{"compound": "MgPd₂Cu", "space_group": "No. 225", "method": "MS0", "ΔE_f [eV per atom]": -0.5}
{"compound": "Ta₂WNi", "space_group": "No. 123", "method": "DFT-PBEsol", "DOS near E_F (about ±0.2 eV) [states/eV per atom]": 0.940, "⟨v_F⟩ [10⁵ m/s]": 3.243, "isotropic shear modulus μ (Hill approximation) [GPa]": 66.71, "polycrystalline Young's modulus (Hill) [GPa]": 183.1, "C11 [GPa]": 356.2, "C12 [GPa]": 208.9}
{"compound": "RbZnSbCl₆", "space_group": "No. 149", "method": "r2SCAN0", "theoretical lowest direct bandgap [eV]": 5.231}
{"compound": "TiIrAl₂", "space_group": "No. 65", "method": "MS0", "volume per atom [Å^3/atom]": 15}
{"compound": "Be₃CdTe₄", "space_group": "No. 8", "method": "DFT-PBEsol", "average electron effective mass [m₀]": 0.43}
{"compound": "CoV", "space_group": "Pm-3m", "method": "HSEsol", "DOS near E_F (about ±0.2 eV) [states/eV per atom]": 0.247, "spin polarization near the Fermi level [%]": 58.19, "largest single-site spin moment (m_max) [μ_B]": 1.809}
{"compound": "LiAg₄H₅", "space_group": "No. 87", "method": "DFT-PBEsol", "C33 [GPa]": 97.15, "C44 [GPa]": 35.94, "VRH Poisson's ratio": 0.371, "polycrystalline P-wave velocity [km/s]": 3.619, "polycrystalline shear wave velocity [km/s]": 1.637, "Debye temperature from elastic constants [K]": 252.5}
{"compound": "Ge₄TeSeS₄", "space_group": "No. 1", "method": "DFT (r2SCAN)", "volume per atom [Å^3/atom]": 34}
{"compound": "TiTaAgC", "space_group": "R3m", "method": "PET-MAD-S 1.6 (machine-learned potential)", "isotropic shear modulus μ (Hill approximation) [GPa]": 47.86, "polycrystalline Young's modulus (Hill) [GPa]": 130.0, "C11 [GPa]": 267.3, "C12 [GPa]": 109.5, "C13 [GPa]": 101.3, "C33 [GPa]": 225.2}
{"compound": "half-Heusler TiIrAs", "space_group": "F-43m", "method": "hybrid DFT (HSE06)", "volume per atom [Å^3/atom]": 17}
{"compound": "anatase TiO2", "space_group": "I41/amd", "system": "+4.5% shear strain between [100] and [001]", "method": "DFT (r2SCAN)", "E_strain [meV per atom]": 3.657, "shear stress [GPa]": 2.294}
{"compound": "VFe₃", "space_group": "No. 221", "system": "+0.5% strain applied along the [111] axis", "method": "r2SCAN+SOC", "remark": "doubtful", "DOS near E_F (about ±0.2 eV) [states/eV per atom]": 0.863, "largest single-site spin moment (m_max) [μ_B]": 2.361, "magnitude of the largest atomic orbital magnetic moment [μ_B]": 0.065}
{"compound": "Gd₃GaO", "space_group": "No. 221", "system": "-3.6% strain applied along the [001] axis", "method": "DFT-PBEsol", "remark": "not the ground state", "volume per atom [Å^3/atom]": 20}
{"compound": "Ta₃SnPb₂Se₆", "space_group": "No. 189", "method": "DFT (r2SCAN)", "DOS near E_F (about ±0.4 eV) [states/eV per atom]": 0.405, "maximum zone-centre vibrational frequency of the computational cell [1/cm]": 275.8, "mixing energy relative to TaSnSe₂ and TaPbSe₂ in the P6̄m2 structure [meV per atom]": 0.933}
{"compound": "In₂MnCuF₆", "space_group": "No. 225", "method": "MACE-MPA-0 (machine-learned potential)", "wavenumber of the lowest-lying optical phonon at the Brillouin zone centre (negative if imaginary) [1/cm]": -62.90}
{"compound": "ScIrGa₂", "space_group": "No. 63", "system": "+1.5% strain applied along the [010] axis", "method": "DFT (r2SCAN)", "volume per atom [Å^3/atom]": 17}